Relaxed structures from a DFT study of interstitial Li at the As core of the 30° Shockley partial in GaAs (F-43m)

They can include metastable forms and reference structures, such as a clean host or a free molecule. Learned potentials proposed many of the starting structures, and made any amorphous part.

The defect in the dipole's cell (As288Ga288Li, charge +3), relaxed in r2SCAN:
577
Lattice="21.4436 -19.6645 0.9696 20.3312 19.6645 -0.8532 0 0 16.0337" pbc="T T T"
As 12.493 9.408 -0.361
Ga 28.724 10.218 -0.288
As 17.196 6.135 -0.185
As 24.152 6.121 -0.154
Ga 19.518 6.941 -0.154
Ga 26.459 6.933 -0.206
As 19.487 9.395 -0.169
As 26.426 9.385 -0.212
Ga 14.829 10.214 -0.236
Ga 21.803 10.203 -0.163
As 14.854 12.676 -0.209
Ga 24.11 13.467 -0.155
As 21.915 2.851 -0.071
Ga 17.27 3.684 -0.119
Ga 24.222 3.668 -0.097
As 21.801 12.659 -0.128
Ga 17.184 13.486 -0.139
As 17.25 15.945 -0.05
As 24.127 15.923 -0.078
Ga 22.03 0.398 0.047
Ga 19.579 16.776 -0.027
Ga 15.222 0.412 0.05
Ga 26.865 -2.861 0.239
As 12.973 -0.463 0.159
Ga 12.99 -2.931 0.287
As 29.295 -6.935 0.402
As 31.642 -3.589 0.395
Ga 10.729 -6.31 0.469
Ga 31.623 -6.07 0.496
As 10.755 -3.896 0.473
As 8.392 -7.012 0.594
Ga 6.092 -2.935 0.724
Ga 33.995 -2.813 0.858
As 6.108 -0.458 0.922
Ga 3.878 0.447 0.973
As 41.224 -0.423 1.099
Ga 38.933 0.412 1.163
As 4.211 2.886 1.203
As 34.163 -0.371 1.287
Ga 6.561 3.701 1.305
As 6.636 6.152 1.369
Ga 34.49 3.746 1.505
As 34.529 6.187 1.541
Ga 8.983 6.937 1.562
Ga 11.328 10.255 1.618
As 11.432 2.812 1.69
As 32.193 2.988 1.679
As 13.691 6.136 1.722
Ga 29.911 6.992 1.673
As 29.892 9.431 1.694
As 9.578 -0.614 1.769
Ga 13.749 3.683 1.8
As 27.624 6.131 1.791
Ga 16.021 6.948 1.804
As 16 9.404 1.782
As 22.96 9.388 1.838
Ga 18.325 10.212 1.833
Ga 25.27 10.196 1.801
As 25.261 12.65 1.831
As 18.435 2.857 1.91
As 25.385 2.853 1.912
Ga 20.749 3.67 1.92
Ga 27.684 3.675 1.852
As 20.68 6.124 1.859
Ga 22.993 6.934 1.85
As 18.337 12.671 1.869
Ga 20.656 13.484 1.886
As 23.221 -0.421 2.049
As 30.044 -0.414 1.955
Ga 25.524 0.4 2.011
As 20.706 15.943 1.972
Ga 23.02 16.771 1.955
As 16.278 -0.416 2.113
Ga 11.763 0.4 2.084
Ga 18.579 0.408 2.068
As 18.729 -16.789 2.209
Ga 21.038 -15.953 2.173
As 21.046 -3.684 2.191
Ga 16.412 -2.871 2.216
Ga 23.36 -2.873 2.193
As 21.106 -13.5 2.254
Ga 16.499 -12.669 2.314
Ga 23.424 -12.678 2.263
As 16.505 -10.219 2.338
As 23.45 -10.224 2.291
Ga 18.813 -9.405 2.293
Ga 25.774 -9.411 2.335
As 18.792 -6.952 2.275
As 25.769 -6.956 2.308
Ga 21.105 -6.138 2.259
As 14.118 -3.706 2.308
As 28.053 -3.681 2.286
Ga 30.373 -2.826 2.323
Ga 14.158 -6.163 2.352
Ga 28.094 -6.136 2.38
Ga 9.553 -3.012 2.404
Ga 32.168 0.649 2.386
As 30.449 -10.255 2.484
Ga 11.877 -9.444 2.467
As 11.862 -7 2.494
As 32.792 -6.935 2.534
Ga 7.235 -6.213 2.615
As 7.252 -3.767 2.673
Ga 35.133 -6.153 2.753
As 35.189 -3.693 2.843
Ga 7.499 0.418 2.77
Ga 37.541 -2.892 2.93
As 2.822 -0.426 2.982
Ga 0.54 0.423 3.04
As 37.789 -0.438 3.149
Ga 35.503 0.365 3.255
As 7.798 2.83 3.268
As 35.617 2.853 3.464
Ga 10.173 3.599 3.613
As 10.165 6.079 3.595
Ga 33.38 6.987 3.563
As 12.494 9.409 3.648
Ga 31.087 3.843 3.691
As 31.053 6.257 3.682
Ga 12.495 6.937 3.7
Ga 28.738 10.216 3.719
As 14.929 2.856 3.844
As 28.844 2.855 3.845
As 17.191 6.128 3.824
Ga 26.466 6.944 3.8
As 19.489 9.395 3.839
As 26.432 9.396 3.795
Ga 14.826 10.221 3.774
Ga 21.806 10.207 3.845
As 14.845 12.684 3.803
As 21.919 2.853 3.934
Ga 17.257 3.674 3.894
Ga 24.224 3.668 3.91
As 24.16 6.123 3.852
Ga 19.513 6.939 3.855
As 21.814 12.667 3.878
Ga 17.175 13.487 3.874
Ga 24.128 13.482 3.852
As 24.178 15.944 3.926
Ga 22.064 0.401 4.043
Ga 28.917 0.375 3.981
As 17.232 15.946 3.97
Ga 19.557 16.774 3.988
As 19.767 -0.417 4.063
As 26.63 -0.425 4.059
Ga 15.059 0.411 4.086
As 22.18 -16.781 4.173
Ga 17.576 -15.962 4.228
Ga 24.506 -15.945 4.186
As 17.579 -3.689 4.217
As 24.533 -3.692 4.221
Ga 19.882 -2.87 4.185
As 12.734 -0.437 4.199
As 17.641 -13.504 4.303
As 24.582 -13.494 4.27
Ga 19.95 -12.68 4.265
Ga 26.913 -12.679 4.335
As 19.967 -10.224 4.295
Ga 22.284 -9.408 4.292
As 15.33 -6.964 4.342
As 22.268 -6.954 4.272
Ga 17.634 -6.143 4.28
Ga 24.59 -6.146 4.297
Ga 12.941 -2.888 4.3
Ga 26.853 -2.869 4.255
As 13.051 -10.242 4.44
As 26.951 -10.221 4.352
Ga 15.351 -9.414 4.353
As 29.299 -6.933 4.409
As 31.66 -3.586 4.4
Ga 29.285 -9.404 4.461
Ga 10.671 -6.146 4.485
Ga 31.629 -6.069 4.501
As 10.636 -3.662 4.496
As 8.385 -6.999 4.604
Ga 6.166 -2.909 4.721
As 6.41 -0.443 4.825
Ga 34.037 -2.85 4.852
Ga 4.086 0.42 4.939
Ga 32.252 0.644 4.869
As 41.148 -0.425 5.131
Ga 38.86 0.416 5.207
As 4.245 2.875 5.201
As 34.379 -0.437 5.283
Ga 6.588 3.686 5.264
As 6.646 6.143 5.367
Ga 34.51 3.751 5.483
As 34.537 6.19 5.549
As 32.229 2.969 5.643
Ga 8.985 6.939 5.556
Ga 11.328 10.258 5.624
As 11.388 2.788 5.709
As 13.679 6.117 5.732
Ga 29.905 7 5.712
As 29.891 9.437 5.715
Ga 13.727 3.656 5.812
Ga 27.675 3.68 5.831
As 27.619 6.135 5.799
Ga 16.011 6.939 5.811
As 15.997 9.398 5.787
As 22.959 9.386 5.845
Ga 18.324 10.208 5.839
Ga 25.269 10.193 5.81
As 25.256 12.644 5.844
As 18.441 2.858 5.914
As 25.378 2.852 5.921
Ga 20.753 3.671 5.926
As 20.682 6.124 5.865
Ga 22.995 6.933 5.855
As 18.341 12.667 5.872
Ga 20.66 13.484 5.889
Ga 23.03 16.778 5.945
As 30.243 -0.357 5.951
Ga 18.597 0.408 6.04
Ga 25.486 0.398 6.049
As 20.715 15.944 5.969
As 16.304 -0.42 6.058
As 23.194 -0.423 6.075
As 18.715 -16.786 6.223
Ga 21.028 -15.95 6.185
As 21.042 -3.686 6.205
Ga 16.413 -2.874 6.209
Ga 23.355 -2.875 6.206
As 21.102 -13.497 6.264
Ga 16.505 -12.666 6.32
Ga 23.42 -12.671 6.272
As 23.451 -10.218 6.299
Ga 18.814 -9.404 6.304
Ga 25.778 -9.406 6.345
As 18.79 -6.951 6.289
As 25.778 -6.948 6.316
Ga 14.162 -6.165 6.346
Ga 21.102 -6.14 6.271
As 14.12 -3.71 6.284
As 28.077 -3.661 6.29
Ga 30.402 -2.79 6.321
Ga 11.626 0.387 6.269
As 16.506 -10.217 6.351
Ga 11.877 -9.447 6.442
As 11.865 -7.004 6.435
Ga 28.106 -6.122 6.385
As 30.451 -10.254 6.489
As 32.789 -6.932 6.545
Ga 7.227 -6.22 6.631
Ga 9.523 -3.012 6.621
As 7.225 -3.778 6.713
Ga 35.128 -6.15 6.774
As 35.174 -3.69 6.879
As 2.868 -0.417 6.913
Ga 7.353 0.434 6.946
Ga 37.521 -2.88 6.952
Ga 0.578 0.424 6.992
As 9.518 -0.616 7.249
As 37.704 -0.419 7.206
Ga 35.406 0.44 7.344
As 7.764 2.852 7.284
As 35.598 2.898 7.484
Ga 10.151 3.618 7.619
As 10.157 6.091 7.601
Ga 33.373 6.992 7.57
Ga 31.089 3.724 7.679
As 31.072 6.176 7.681
Ga 12.492 6.941 7.704
As 12.495 9.412 7.654
Ga 28.724 10.218 7.729
As 14.955 2.854 7.845
As 28.817 2.88 7.843
As 17.198 6.136 7.83
Ga 26.459 6.933 7.811
As 19.488 9.397 7.848
As 26.426 9.385 7.804
Ga 14.83 10.216 7.78
As 14.855 12.678 7.808
Ga 29.002 0.435 7.916
As 21.916 2.851 7.945
Ga 17.268 3.684 7.896
Ga 24.222 3.668 7.92
As 24.152 6.121 7.863
Ga 19.518 6.942 7.862
Ga 21.805 10.205 7.853
As 21.804 12.662 7.888
Ga 17.184 13.487 7.877
Ga 24.113 13.473 7.86
As 24.134 15.93 7.937
As 26.701 -0.412 8.035
As 17.251 15.946 7.967
Ga 19.579 16.777 7.99
As 19.726 -0.415 8.08
Ga 15.219 0.415 8.067
Ga 22.03 0.398 8.063
As 22.189 -16.782 8.172
Ga 17.574 -15.957 8.244
Ga 24.515 -15.948 8.176
As 17.563 -3.685 8.227
As 24.544 -3.685 8.227
Ga 19.87 -2.868 8.195
As 12.972 -0.456 8.154
As 17.64 -13.501 8.314
As 24.586 -13.496 8.27
Ga 19.949 -12.679 8.276
Ga 26.919 -12.691 8.333
As 19.971 -10.223 8.304
Ga 22.286 -9.406 8.301
As 22.274 -6.951 8.28
Ga 17.622 -6.141 8.29
Ga 24.596 -6.14 8.303
Ga 12.989 -2.92 8.303
Ga 26.865 -2.861 8.256
As 13.03 -10.223 8.448
As 26.953 -10.229 8.36
Ga 15.339 -9.414 8.362
As 15.314 -6.96 8.352
As 29.294 -6.934 8.418
As 31.642 -3.589 8.412
Ga 29.283 -9.405 8.465
Ga 10.73 -6.31 8.485
Ga 31.623 -6.07 8.512
As 10.759 -3.899 8.488
As 8.392 -7.011 8.61
Ga 6.098 -2.912 8.733
Ga 33.995 -2.813 8.875
As 6.129 -0.431 8.865
Ga 3.892 0.444 8.982
As 41.224 -0.423 9.116
Ga 38.933 0.412 9.181
As 4.209 2.885 9.221
Ga 6.559 3.697 9.248
As 34.163 -0.371 9.305
As 6.638 6.147 9.39
Ga 34.489 3.746 9.522
As 34.529 6.187 9.558
Ga 8.98 6.946 9.56
Ga 11.33 10.257 9.631
As 11.442 2.812 9.677
As 32.193 2.988 9.696
As 13.694 6.137 9.732
Ga 29.91 6.992 9.69
As 29.892 9.431 9.711
As 9.587 -0.627 9.776
Ga 13.757 3.685 9.803
As 27.624 6.131 9.807
Ga 16.023 6.95 9.819
As 16.002 9.406 9.798
Ga 18.326 10.214 9.849
Ga 25.271 10.197 9.817
As 25.262 12.651 9.847
As 18.436 2.857 9.924
As 25.385 2.853 9.929
Ga 20.75 3.671 9.937
Ga 27.684 3.675 9.869
As 20.68 6.124 9.875
Ga 22.993 6.934 9.867
As 22.961 9.389 9.854
As 18.339 12.672 9.885
Ga 20.658 13.486 9.902
As 30.044 -0.414 9.972
Ga 25.524 0.399 10.028
As 20.708 15.944 9.989
Ga 23.023 16.771 9.969
As 16.282 -0.417 10.125
As 23.221 -0.421 10.066
Ga 11.77 0.398 10.085
Ga 18.581 0.408 10.085
As 18.728 -16.788 10.226
Ga 21.037 -15.952 10.189
As 21.046 -3.684 10.207
Ga 16.414 -2.872 10.232
Ga 23.36 -2.873 10.21
As 21.106 -13.499 10.271
Ga 16.499 -12.669 10.331
Ga 23.424 -12.678 10.277
As 23.45 -10.223 10.307
Ga 18.813 -9.405 10.309
As 18.792 -6.952 10.291
As 25.769 -6.956 10.324
Ga 21.105 -6.138 10.275
As 14.12 -3.706 10.321
As 28.053 -3.681 10.303
Ga 30.373 -2.826 10.34
As 16.505 -10.219 10.355
Ga 25.775 -9.412 10.35
Ga 14.158 -6.163 10.369
Ga 28.094 -6.136 10.396
Ga 9.558 -3.019 10.419
Ga 32.168 0.648 10.403
As 30.448 -10.249 10.498
Ga 11.877 -9.446 10.484
As 11.863 -7.002 10.511
As 32.793 -6.933 10.551
Ga 7.234 -6.209 10.628
As 7.252 -3.76 10.683
Ga 7.489 0.405 10.732
Ga 35.133 -6.151 10.77
As 35.189 -3.692 10.86
Ga 37.542 -2.892 10.947
As 2.831 -0.426 10.992
Ga 0.546 0.423 11.054
As 37.789 -0.437 11.166
Ga 35.503 0.365 11.272
As 7.809 2.843 11.276
As 35.617 2.853 11.481
Ga 10.205 3.662 11.569
As 10.168 6.117 11.606
Ga 33.38 6.986 11.581
Ga 31.087 3.843 11.708
As 31.053 6.257 11.699
Ga 12.509 6.947 11.71
As 12.498 9.416 11.664
Ga 28.737 10.218 11.735
As 14.935 2.85 11.849
As 17.191 6.128 11.84
Ga 26.466 6.944 11.816
As 26.432 9.396 11.811
Ga 14.83 10.224 11.789
As 14.847 12.687 11.819
As 28.844 2.855 11.862
Ga 17.264 3.674 11.909
Ga 24.224 3.668 11.927
As 24.16 6.123 11.869
Ga 19.514 6.939 11.872
As 19.489 9.396 11.856
Ga 21.807 10.208 11.862
As 21.815 12.668 11.895
Ga 17.177 13.488 11.891
Ga 24.129 13.483 11.868
As 24.18 15.946 11.942
Ga 28.917 0.375 11.998
As 21.92 2.853 11.951
As 17.233 15.947 11.987
Ga 19.559 16.774 12.004
As 19.769 -0.417 12.08
As 26.63 -0.425 12.076
Ga 15.072 0.407 12.1
Ga 22.065 0.401 12.06
As 22.179 -16.78 12.189
Ga 17.576 -15.962 12.245
Ga 24.502 -15.941 12.197
As 17.581 -3.69 12.234
As 24.533 -3.691 12.238
Ga 19.884 -2.87 12.203
As 12.743 -0.441 12.203
As 17.641 -13.504 12.32
As 24.58 -13.491 12.286
Ga 19.949 -12.68 12.282
Ga 26.91 -12.678 12.349
As 19.967 -10.224 12.311
Ga 22.283 -9.408 12.308
As 22.268 -6.953 12.289
Ga 17.635 -6.144 12.297
Ga 24.589 -6.145 12.313
Ga 12.946 -2.895 12.315
Ga 26.853 -2.869 12.272
As 26.951 -10.22 12.369
Ga 15.351 -9.415 12.37
As 15.33 -6.965 12.358
As 29.299 -6.933 12.426
As 31.66 -3.586 12.417
As 13.052 -10.243 12.457
Ga 29.284 -9.404 12.477
Ga 10.672 -6.152 12.502
Ga 31.629 -6.069 12.518
As 10.64 -3.667 12.51
As 8.384 -6.997 12.618
Ga 6.169 -2.913 12.733
As 6.415 -0.437 12.832
Ga 34.037 -2.85 12.869
Ga 32.252 0.644 12.886
Ga 4.08 0.424 12.953
As 41.152 -0.424 13.146
Ga 38.863 0.416 13.223
As 4.238 2.878 13.215
As 34.379 -0.437 13.3
Li 9.046 1.595 13.343
Ga 6.57 3.701 13.282
As 6.646 6.152 13.384
Ga 34.51 3.751 13.5
As 34.537 6.19 13.566
Ga 8.984 6.942 13.581
Ga 11.33 10.258 13.642
As 11.4 2.8 13.728
As 32.229 2.969 13.66
Ga 29.905 7 13.729
As 29.891 9.437 13.731
Ga 13.776 3.665 13.827
Ga 27.675 3.68 13.848
As 13.677 6.121 13.75
As 27.619 6.135 13.816
Ga 16.015 6.939 13.829
As 15.997 9.397 13.804
Ga 25.27 10.192 13.827
As 18.441 2.857 13.932
As 25.378 2.853 13.938
Ga 20.754 3.671 13.944
As 20.682 6.124 13.882
Ga 22.995 6.933 13.872
As 22.96 9.387 13.862
Ga 18.324 10.207 13.856
As 25.255 12.644 13.861
As 18.341 12.666 13.889
Ga 20.66 13.484 13.905
As 30.243 -0.357 13.969
As 20.715 15.944 13.986
Ga 23.03 16.777 13.962
As 16.306 -0.423 14.076
As 23.195 -0.423 14.093
Ga 18.6 0.407 14.058
Ga 25.487 0.398 14.066
As 18.715 -16.786 14.24
Ga 21.028 -15.95 14.202
As 21.042 -3.686 14.222
Ga 16.416 -2.877 14.226
Ga 23.355 -2.875 14.223
As 21.101 -13.497 14.281
Ga 16.505 -12.666 14.337
Ga 23.418 -12.67 14.289
As 23.451 -10.216 14.316
Ga 18.814 -9.404 14.321
As 18.79 -6.951 14.306
As 25.778 -6.947 14.332
Ga 21.103 -6.14 14.288
As 14.123 -3.712 14.301
As 28.077 -3.661 14.307
Ga 30.403 -2.79 14.338
Ga 11.676 0.366 14.291
As 16.506 -10.217 14.368
Ga 25.777 -9.404 14.361
Ga 14.164 -6.167 14.363
Ga 28.106 -6.122 14.403
As 30.451 -10.252 14.508
Ga 11.878 -9.449 14.46
As 11.866 -7.005 14.454
As 32.789 -6.933 14.563
Ga 7.227 -6.222 14.648
Ga 9.525 -3.024 14.631
As 7.224 -3.776 14.73
Ga 35.128 -6.15 14.791
As 35.174 -3.69 14.896
As 2.872 -0.418 14.931
Ga 37.522 -2.88 14.968
Ga 0.579 0.424 15.009
Ga 7.27 0.383 15.035
As 37.706 -0.419 15.222
As 9.504 -0.619 15.266
As 7.734 2.846 15.319
Ga 35.407 0.439 15.36
As 35.599 2.898 15.501
As 10.152 6.089 15.623
Ga 33.373 6.991 15.587
Ga 10.161 3.617 15.67
Ga 31.089 3.724 15.695
As 31.072 6.176 15.698
Ga 12.492 6.937 15.729
Ga 29.002 0.436 15.933
As 14.952 2.852 15.873
As 28.817 2.88 15.86
As 19.726 -0.416 16.099
As 26.702 -0.412 16.052
As 22.19 -16.781 16.189
Ga 24.514 -15.945 16.198
As 17.564 -3.685 16.245
As 24.544 -3.684 16.244
Ga 19.87 -2.869 16.212
Ga 17.575 -15.957 16.261
As 17.64 -13.501 16.331
As 24.585 -13.494 16.286
Ga 19.949 -12.679 16.294
As 19.971 -10.223 16.321
Ga 22.286 -9.406 16.318
As 22.274 -6.951 16.297
Ga 17.622 -6.141 16.308
Ga 24.596 -6.14 16.321
Ga 26.915 -12.686 16.353
As 26.952 -10.226 16.376
Ga 15.34 -9.414 16.379
As 15.315 -6.96 16.37
As 13.031 -10.223 16.466
Ga 29.284 -9.407 16.486
